Task: estimate the r2SCAN+rVV10 result for a (001)-oriented surface of Au5 Mn2 Pd5 in C2/m.
Answer: surface energy γ 1.7 J m-2

Q: What does r2SCAN give for LiBC in P63/mmc?
A: The net magnetic moment μ is 0.0 μ_B/atom.

Task: estimate the r2SCAN result for C5 Y8 in C2/m.
Answer: E_f -0.4 eV per atom

Q: What does r2SCAN+rVV10 give for Cd1 K2 O4 Sn1 in P2/c?
A: The theoretical density is 5.38 g cm⁻³, the ΔE vs. competing phases is -39 meV atom⁻¹ and the cohesion energy is 4.01 eV per atom.

Q: What does r2SCAN give for interstitial N in Hf3C2O in C2/m?
A: The change in total magnetization of the cell upon insertion of one N atom is 0.00 μB.

Task: estimate the a fit to the RPA's screening (on r2SCAN's bands) result for Ag2MgGeS4 in I-4.
Answer: screening parameter μ 1.25 Å⁻¹

Task: estimate the DD-r2SCANH with spin-orbit coupling result for Ca1 Ge1 O5 Ti1 in C2/c.
Answer: E_g^dir − E_g (DD-r2SCANH) 0.04 eV

Q: What does r2SCAN+rVV10 give for Br7 Cs3 Pb2 in I4/mmm?
A: The calculated band gap E_g is 2.3 eV.

Task: estimate the r2SCAN result for a (110)-oriented surface of inverse spinel nickel gallate in Imma.
Answer: r2SCAN-calculated adsorption energy E_ads for NH₃ -1.43 eV

Q: What does r2SCAN give for As8 Pr3 Th5 in R-3m?
A: The volume per atom is 28 Å³/atom.

Task: estimate the r2SCAN+rVV10 result for a (102)-oriented surface of As1 Cu1 Si1 Zr1 in P4/nmm.
Answer: surface energy γ 1.6 J m-2

Q: What does r2SCAN give for interstitial carbon (Cᵢ) in O6 Sc3 Y1 in Ia-3?
A: The binding energy (BE) of one additional C atom is -5.53 eV, the ΔV_rel(C_i) is 9.4 Å3 and the change in total magnetization of the cell upon insertion of one C atom is 0.00 μB.

Q: What does r2SCAN+rVV10 give for a (106)-oriented surface of Ag1 Cd1 In1 S3 in I-42d?
A: The surface energy γ is 0.6 J m-2.

Task: estimate the r2SCAN, against HSE06's band edges result for a magnesium-on-indium substitution (Mg_{In}) in orthorhombic AIS.
Answer: donor ionization energy ΔE_D from the conduction band edge 1.50 eV, acceptor CTL w.r.t. VBM 0.10 eV and trap depth of the deepest defect level, relative to the nearest band edge 0.10 eV

Q: What does r2SCAN give for a (010)-oriented surface of tantalum dioxide in P2₁/c?
A: The surface energy γ is 1.3 J m-2.

Task: estimate the r2SCAN result for Heusler Ni₂TaGa.
Answer: theoretical density 11.78 g cm⁻³, ΔE vs. competing phases 39 meV atom⁻¹, cohesion energy 5.36 eV per atom and density of states at the Fermi level 0.48 per eV per atom

Q: What does r2SCAN give for C2 Fe17 Y2 in C2/m?
A: The net magnetic moment μ is 2.0 μ_B/atom.

Q: What does r2SCAN+rVV10 give for Ag5 Cd7 La1 in Imm2?
A: The modulus of rigidity (G) is 18 GPa and the elastic modulus (E) is 51 GPa.

Task: estimate the HSE06 with spin-orbit coupling where it matters, averaged at 300 K, over all directions result for Ba2SnTe5 in Pnma.
Answer: avg. m_h* at the HSE06 level 0.55 m_e

Q: What does r2SCAN give for TaMo2 in I4/mmm?
A: The volume per atom is 16 Å³/atom.

Q: What does r2SCAN give for MnVSe3 in P21/m?
A: The volume per atom is 20 Å³/atom.

Q: What does r2SCAN give for Ge4 Ru1 in I4/mcm?
A: The theoretical density is 7.27 g cm⁻³, the ΔE vs. competing phases is 222 meV atom⁻¹, the cohesion energy is 4.30 eV per atom and the density of states at the Fermi level is 0.44 per eV per atom.

Task: estimate the r2SCAN result for the (201) surface of Zr2CdIn in Cmmm (remark: on (201), with the saddle 0.01 eV below the gas).
Answer: r2SCAN NH₃(g) dissociative chemisorption barrier 0.00 eV

Q: What does the study of adsorption in HSE06 (starting from r2SCAN's structures) give for the (10-11) surface of CdAs2O6 in P-31m?
A: The H₂O adsorption energy (HSE06) is -1.10 eV.